Calculated properties

Q: What does HSE06 give for As on Si's site next to S on Si's site in diamond cubic Si [Fd-3m] (charge 0, spin 1/2, about Cs symmetry, nucleus: Si with 1 S at 2.30 Å and 3 Si at 2.33 to 2.35 Å, with the most spin, mean of 2 alike) (remark: the cell is far too small for this state; the isotropic part lacks core polarization)?
A: The weakest principal silicon-29 hyperfine coupling is -24.4 MHz, the middle principal silicon-29 HFC value by magnitude is -24.7 MHz and the ²⁹Si A-tensor eigenvalue of greatest magnitude is -53.1 MHz.

Task: estimate the HSE06 result for Ti_Si–C_Si in 4H-silicon carbide (4H polytype, charge -1, spin 1/2, on the quasi-cubic site of Si and the quasi-cubic site of Si, about C1 symmetry, nucleus: Si with 4 C at 1.84 to 1.91 Å, 3.01 Å from the atom with the most spin) (remark: rough, as it's sensitive to the k-mesh; the isotropic part lacks core polarization).
Answer: weakest principal silicon-29 hyperfine coupling -11.7 MHz, middle principal silicon-29 HFC value by magnitude -12.2 MHz and ²⁹Si A-tensor eigenvalue of greatest magnitude -12.6 MHz